Relaxed structures from a DFT study of the gas-phase oxidative addition PtCl2(CO) + H2S → PtH(SH)Cl2(CO)

They can include metastable forms and fragments. Learned potentials proposed many of the starting structures.

A free molecule (1 C, 2 Cl, 2 H, 1 O, 1 Pt and 1 S atoms, singlet), relaxed in ωB97X-D3(BJ):
8
pbc="F F F"
Pt 0.075 0.199 0.071
C 1.303 -1.109 0.972
O 1.988 -1.852 1.464
Cl 1.884 1.488 -0.511
Cl -1.73 -1.033 0.776
H 0.144 -0.569 -1.229
S -1.244 1.74 -0.893
H -2.42 1.136 -0.65

The reactants' complex (1 C, 2 Cl, 2 H, 1 O, 1 Pt and 1 S atoms, singlet), relaxed in ωB97X-D3(BJ):
8
pbc="F F F"
Pt -0.4 -0.039 0.035
C -1.963 -0.316 1.048
O -2.899 -0.482 1.657
Cl -0.13 -2.294 -0.327
Cl -0.509 2.24 0.326
S 1.496 0.31 -1.288
H 2.119 1.274 -0.586
H 2.286 -0.693 -0.865
